DFT results

Formula & Symmetry & System & Theory & WF [eV] \\
\hline
In$_3$Mg$_2$Pd$_2$ & C2/m, No. 12 & (100) surface, slab thickness = 9.1 Å & GGA-PBEsol & 4.0 \\